DFT results

r²SCAN-D4//ωB97X-D3(BJ) gives the gas-phase ligand exchange Ir(acac)(CO)2 + Si2H6 → IrH(CO)2 + CH3C(O)CHC(CH3)OSiH2SiH3 (acac: acetylacetonate) (remark: not checked against measurements) a 298 K enthalpy of the transition structure for elementary step 1 of 2 on the singlet PES relative to infinitely separated reactants of 63.8 kJ mol⁻¹.
r²SCAN-D4//ωB97X-D3(BJ) gives the gas-phase oxidative addition MoCl4 + N2H4 → Mo(NH2)2Cl4 (remark: the same calculation in ωB97M-V missed its lab check on activation energies) an enthalpy of the transition state at 298 K relative to the separated reactants for step 2 of 2 on the triplet pathway of 1.8 kJ mol⁻¹.